Computed values

crystal & symmetry & method & B_0 [GPa] \\
\hline
Ir2Ag3PtNi2Al8 & Amm2 & PET-OMat-S (machine-learned potential) & 148 \\
Ta3Mo5 & Im-3m & HSE & 259 \\